{"compound": "the reaction Al(CH3CH(CH2)CH3)2(Cp)* → Al(CH3CH(CH2)CH3)(Cp)* + CH3CH(CH2)CH3* on Al-terminated NiAl(100)", "method": "r2SCAN+rVV10//rev-vdW-DF2", "remark": "this method puts whole depositions too far uphill; a bond is so stretched that an adsorbate may be little more than its pieces; an adsorbate's ring lies on the surface, and has nearly left its metal", "reaction energy for separately adsorbed reactants and products [eV]": -0.44}
{"compound": "α-AlF3 (01-12) surface with one additional AlF3 unit on it", "system": "ligand transfer F* + SOCl2 → Cl* + SOFCl, which hands Cl to the added Al atom (originally bonded to 5 F), simulation cell with a 1.92 nm² cross-section parallel to the surface", "method": "r2SCAN+rVV10", "remark": "this method missed its lab check on barriers; a lower path may exist; the barrier may be largely the molecule's release from another site", "ΔE‡ relative to the adsorbed state [eV]": 2.70, "transition state energy with respect to the separated reactants [eV]": 1.19, "reverse barrier from the adsorbed products [eV]": 2.13}
{"compound": "HfO2:Be (Pca2₁, 3.12% cation-site substitution, 1.56% of O sites vacant for charge balance)", "system": "film orientation (111), biaxial strain -2%, one Hf31BeO63 SQS, switching path: uniform, polar ↔ spacer layer swap", "method": "DFT-r2SCAN", "remark": "the same calculation in r2SCAN+rVV10 missed its lab check; real films switch at far lower fields", "intrinsic Ec from the steepest slope of the path (forward) [MV/cm]": 12.9, "intrinsic Ec from the steepest slope of the path (backward) [MV/cm]": 21.5}
{"compound": "hydroxyl-terminated α-Al2O3(0001) (15.3 μ-OH/nm²)", "system": "band of the Ru-C stretch of CH bonded to two C and Ru (mixed with the skeletal bend at CH bonded to two C and Ru; the higher in wavenumber of 2 such; one mode per cell) at the reacting site after the step Ru(chd)(CO)3 → Ru(chd)(CO)2* + CO (chd = 1,3-cyclohexadiene), cell covering 1.4 square nanometres", "method": "DFT-PBEsol", "remark": "not checked against measurements; the product may have lower forms; less sure, as it couples to atoms that were held", "IR intensity per cell with the field normal to the surface [km/mol]": 0.1}
{"compound": "non-crystalline In–Ga–Zn oxide with [In]:[Ga]:[Zn] = 2:1:1", "system": "O atom (neighbours Ga at 1.85 Å (which has 4 O), Zn at 1.99 Å (4 O), In at 2.12 Å (6 O), In at 2.33 Å (5 O)), melt-quench model no. 5, without defects, 1 eV smearing, energy calibration from the experimental ZnO peak position", "method": "r2SCAN with a full core hole", "remark": "such values missed their lab check; a learned potential made the glass", "rising-edge energy at 0.25 Mb in the O K-edge absorption spectrum [eV]": 532.60, "O K-edge XAS centroid (528–548 eV) [eV]": 538.70, "1st peak energy in O K-XANES (of 2 peaks) [eV]": 534.3, "energy position of oxygen K-edge XANES peak 2 of 2 [eV]": 538.2}
{"compound": "(101) face of alpha-cristobalite SiO2 carrying 4.9 hydroxyls per square nanometre as single silanols", "system": "F atom (in a molecule with no bond to the surface; bonded to Br; accepting 2 H bonds from O; one of 2 alike) of intact adsorbed BrF3, adsorbed at a surface density of 0.61 × 10¹⁴ per cm²", "method": "r2SCAN ΔSCF on r2SCAN+rVV10 geometries", "remark": "not checked against measurements", "ΔBE F 1s vs. gaseous BrF3 reference (F bonded to Br, r(F–Br) 1.83 Å) [eV]": -1.20, "initial-state part of the F 1s shift (relative to F bonded to Br in gaseous BrF3, F-Br 1.83 Å) [eV]": -0.18, "final-state (screening) part of the F 1s shift (relative to F bonded to Br in gaseous BrF3, F-Br 1.83 Å) [eV]": -1.02}
{"compound": "Al(CH3)/Rh(100)", "method": "optB88-vdW//rev-vdW-DF2", "remark": "the same calculation in rev-vdW-DF2 missed its lab check", "formation energy, ΔE_form, using solid Al, CH4 gas and H2 gas as references [eV]": -1.85}
{"compound": "the gas-phase dissociative ionization e⁻ + MnCp(CO)2(NH3) → Mn(CO)2(NH3)⁺ + Cp + 2 e⁻", "method": "B2GP-PLYP-D3(BJ)//ωB97X-D3(BJ)", "remark": "not checked against measurements; spin-contaminated", "minimum energy thermochemically required for the reaction at 0 K [eV]": 10.64}
{"compound": "the reaction SiCl4* → SiCl3* + Cl* on Si-terminated CoSi2(111) precovered with 0.7 iPr-dad per nm²", "system": "1.49 nm² cell, iPr-dad: 1,4-diisopropyl-1,4-diazabutadiene", "method": "r2SCAN+rVV10//rev-vdW-DF2", "remark": "the same calculation in rev-vdW-DF2 missed its lab check on clean surfaces' barriers", "barrier height from the adsorbed reactant to the transition state [eV]": 1.12, "apparent activation barrier, referenced to the gas-phase reactant [eV]": 0.59}
{"compound": "reactant complex of the gas-phase protolysis Ru(acac)2(CO)2 + HCOOH → Ru(HCOO)(acac)(CO)2 + Hacac", "system": "singlet; Hacac: acetylacetone (enol), acac: acetylacetonate", "method": "r2SCAN-D4//ωB97X-D3(BJ)", "remark": "not checked against measurements", "298 K enthalpy referenced to the isolated reactants [kJ mol⁻¹]": -48.5}
{"compound": "one Ca atom on a free-standing trigonal-prismatic (1H) WS2 monolayer missing two adjacent S atoms from its upper face", "system": "where the adatom comes to rest after approaching the upper face", "method": "r2SCAN+rVV10", "QB(Ca) [e]": 1.46, "Hirshfeld spin moment of Ca [μB]": 0.00, "total magnetization [μB]": 0.0, "nearest-neighbour Ca–S distance [Å]": 2.87, "nearest-neighbour Ca–W distance [Å]": 3.03}
{"compound": "monoclinic Ga2O3", "system": "Ge–O complex (Ge_Ga–O_i), charge 0, spin 1/2, on the Ga site with 4 O at a mean 1.84 Å, about C1 symmetry, nucleus: O with 1 Ge at 1.88 Å, 1 Ga at 1.99 Å and 1 O at 2.00 Å, part of the defect and with the most spin", "method": "r2SCAN on HSE06 geometries", "remark": "this charge is never the stable one; in a test radical the isotropic part was over 25% off the all-electron value", "isotropic ¹⁷O hyperfine constant A_iso [MHz]": -138, "¹⁷O anisotropic hfi parameter (A∥ − a)/2 [MHz]": -95.1}
{"compound": "isolated slab with 6 metal-atom layers built from bulk antipolar Pbca HfO2 in the (001) orientation", "system": "indexed with a = 10.0 Å, b = 5.2 Å, c = 5.0 Å, coverage of 2 H2O per 52 Å² on each surface", "method": "r2SCAN on r2SCAN+rVV10 geometries", "remark": "the same calculation in r2SCAN+rVV10 missed its lab check; the bare film is only metastable", "binding energy per adsorbed H2O relative to the pristine film (negative for favorable binding) [eV]": -1.849}
{"compound": "gaseous NbF4(NHMe)", "system": "name: tetrafluoro(methylamido)niobium", "method": "G0W0@ωB97X-D3(BJ)//ωB97X-D3(BJ)", "remark": "not checked against measurements", "IE of occupied level 1, numbered from the top with degenerate levels merged [eV]": 10.7, "IE of occupied level 2, numbered from the top with degenerate levels merged [eV]": 13.5, "IE of occupied level 3, numbered from the top with degenerate levels merged [eV]": 14.5, "IE of occupied level 4, numbered from the top with degenerate levels merged [eV]": 14.6, "IE of occupied level 5, numbered from the top with degenerate levels merged [eV]": 14.9, "IE of occupied level 6, numbered from the top with degenerate levels merged [eV]": 15.2}
{"compound": "the aqueous oxidation of the Si-P bond of Si(OH)3-PH2 (a cluster model of phosphorus-doped silicon) by peracetic acid", "system": "3 further explicit waters, etchant at 1 mol/L, an alternative to the lowest path found, multistep oxidation", "method": "ωB97M-V/SMD//B3LYP-D4", "remark": "this method missed its lab check", "maximum Gibbs energy rise from the reactants or any minimum to a later transition state at 25 °C [kJ mol⁻¹]": 91.2}
{"compound": "Al-site In near the a-Al2O3/a-In3GaZn2O8 interface", "system": "within a-Al2O3, 1.1 Å beyond interface 2, first shell of 4 O", "method": "DFT-HSE06", "remark": "one site in one model; shallow levels aren't counted", "charge state stable throughout the band gap of amorphous In3GaZn2O8 [e]": 0.00}
{"compound": "bare, unpassivated (10-10) GaN", "system": "Cl atom (in CH3AlCl; bonded to Al, and to Ga of the surface) of reacted AlMe2Cl (split into CH3AlCl (on Ga and N) and CH3 (on Ga)), adsorbed at a surface density of 1.01 × 10¹⁴ per cm²", "method": "HSE06 ΔSCF on r2SCAN+rVV10 geometries", "remark": "not checked against measurements; other products may be lower", "EB(Cl 2p3/2) minus EB of Cl bonded to Al in gaseous AlMe2Cl [eV]": -0.90}
{"compound": "amorphous In-Ga-Zn oxide (In:Ga:Zn = 3:1:2)", "system": "O atom (bonded to 1 In, 1 Ga and 2 Zn; 3.31 Å from the defect) at an O vacancy holding two H (charge +2; as one H on metal and a hydroxyl; the missing O was bonded to 1 In and 2 Zn; nearest metals Zn at 1.9 Å, Zn at 2.0 Å, In at 2.1 Å, In at 3.3 Å and Ga at 3.4 Å)", "method": "LAK on r2SCAN geometries", "remark": "such values missed their lab check; a learned potential made the glass", "¹⁷O C_Q [MHz]": 1.59}
{"compound": "Ti5Si3", "space_group": "P63/mcm", "system": "B trapped at a vacancy of Si, B next to 9 Ti, including the vacancy's formation, B taken from α-rhombohedral B, removed Si referred to the pure element", "method": "RPBE on rescaled r2SCAN geometries", "remark": "not checked against measurements", "solution energy without ZPE correction [eV]": 1.21}
{"compound": "outward migration of nitrogen at Ir(100)", "system": "1.7 N atoms/nm², from the lowest-energy site at a depth of 2.15–4.3 Å to the lowest-energy site within 2.15 Å below the surface", "method": "r2SCAN+rVV10 on rescaled rev-vdW-DF2 geometries", "remark": "not checked against measurements; the real surface reconstructs, unlike this one; the saddle leads to a state with a displaced host atom; not the effective barrier, as the route passes a lower minimum that would trap the atom", "energy of the saddle point relative to the starting site, without zero-point energy [eV]": 1.73}
{"compound": "BAs", "space_group": "F-43m", "system": "in shear on (001) along [100], other stresses relaxed", "method": "DFT-r2SCAN", "lowest vibrational frequency of a small supercell strained 35% in shear (rigid translations removed, imaginary shown as negative) [THz]": 3.61}
{"compound": "Ru(CH3C(O)CHC(CH2)O)(acac)2 adsorbed on Al/Ru-terminated RuAl(110)", "system": "acac: acetylacetonate", "method": "rev-vdW-DF2", "remark": "this method missed its lab check", "reaction energy to form it from solid ruthenium and gaseous CH4, H2O and H2 [eV]": 13.22}
{"compound": "fluorine-passivated Si0.5Ge0.5(100)-2×1 surface with a single F bonded to every dimer atom", "system": "etch step (*Ge)(*Si)(*SiF)GeF + HF(g) → (*Si)(*SiF)GeF2 + *GeH (HF breaking the Ge-Ge back bond), initial d(Ge–F) = 1.75 Å, d(Ge–Si) = 2.40 and 2.47 Å, d(Ge–Ge) = 2.43 Å at the reacting Ge, cleaved bond 2.43 Å, cell area 1.22 nm²", "method": "r2SCAN+rVV10", "remark": "one random arrangement of the alloy", "bond length d_Ge–F in the product for the bond formed in the reaction [Å]": 1.74, "bond length d_Ge–H in the product for the bond formed in the reaction [Å]": 1.53}
{"compound": "the gas-phase abstraction Co(EtCp)2 + H → Co(cyclo[C(CHCH3)CHCHCHCH])(EtCp) + H2", "method": "transition-state theory with Eckart tunneling on r2SCAN-D4//ωB97X-D3(BJ)", "remark": "not checked against measurements", "common logarithm of the high-pressure limiting rate coefficient in cm³ molecule⁻¹ s⁻¹ at 100 °C": -8.9, "common logarithm of the high-pressure limiting rate coefficient in cm³ molecule⁻¹ s⁻¹ at 200 °C": -9.1, "common logarithm of the high-pressure limiting rate coefficient in cm³ molecule⁻¹ s⁻¹ at 300 °C": -9.2, "common logarithm of the high-pressure limiting rate coefficient in cm³ molecule⁻¹ s⁻¹ at 400 °C": -9.3}